| formula | space group | theory | refractive index for polarisation parallel to the a-axis | n$_b$ | refractive index for polarisation parallel to the c-axis |
|---|---|---|---|---|---|
| Ba2YInSe5 | Cmc21 | r2SCAN | 2.520 | 2.429 | 2.459 |